formula & symmetry & functional & result \\
\hline
Sr$_3$Co$_2$O$_6$ & Imm2, No. 44 & r2SCAN+U & ΔH$_f$ -2.27 eV per atom \\
Mn$_2$Se$_3$ & P$\bar{6}$m2, No. 187 & r2SCAN meta-GGA & ΔH$_f$ -0.71 eV per atom \\
CaW$_2$O$_7$ & Cmc2$_1$, No. 36 & r2SCAN meta-GGA & theoretical band gap E$_g$ 2.20 eV \\
TaMoO4 & P-1 & r2SCAN meta-GGA & largest site-resolved magnetic moment 1.13 μ_B; net magnetization 0.00 T; magnetic energy difference ΔE = E$_{other}$ − E$_{FM}$ (lowest-energy other order) -127 meV per magnetic atom \\